DFT-HSE06 run on Pt6NiZn2 (No. 69), (001)-oriented surface, film thickness 11.7 Å (remark: doubtful: it includes the strain energy of another functional's geometry) finished: specific surface energy = 1.9 J m-2
DFT-r2SCAN run on galena (PbS), (110)-oriented surface, film thickness 12.5 Å finished: specific surface energy = 0.3 J m-2
DFT-HSE06 run on Ti2AgCu3 (P3m1), (11-20) surface, 4.0 Å film (remark: doubtful: it includes the strain energy of another functional's geometry) finished: specific surface energy = 1.3 J m-2
SevenNet-l3i5 (machine-learned potential) run on CaZnOS (P63mc), (11-20) surface, 7.5 Å film finished: specific surface energy = 0.7 J m-2
HISS run on Mo5Pt4 (No. 139), (110)-oriented surface, film thickness 11.8 Å (remark: doubtful: it includes the strain energy of another functional's geometry) finished: specific surface energy = 2.3 J m-2
DFT-r2SCAN run on RaCrS2 (P4/nmm), (001) surface, 9.1 Å film finished: specific surface energy = 0.3 J m-2
r2SCAN+D3(BJ)-ATM run on Zr2TiCu (No. 123), (110)-oriented surface, film thickness 10.8 Å finished: specific surface energy = 2.0 J m-2
DFT-r2SCAN run on Ti2Mo6Al (No. 12), (110)-oriented surface, film thickness 8.3 Å finished: specific surface energy = 2.8 J m-2
PET-OMAD-S (machine-learned potential) run on FeSi2 (Fm-3m), (110) surface, 3.8 Å film finished: specific surface energy = 1.7 J m-2
PET-OMAD-S (machine-learned potential) run on In2Al3P2As3 (No. 5), (100)-oriented surface, film thickness 9.1 Å finished: specific surface energy = 1.0 J m-2
DFT-PBEsol run on Fe5Ni (C2/m), (010) surface, 7.3 Å film (remark: not the ground state) finished: specific surface energy = 3.0 J m-2
DFT-HSE06 run on La3Rh4Ga2 (C2/m), (010) surface, 4.2 Å film (remark: doubtful: it includes the strain energy of another functional's geometry) finished: specific surface energy = 1.1 J m-2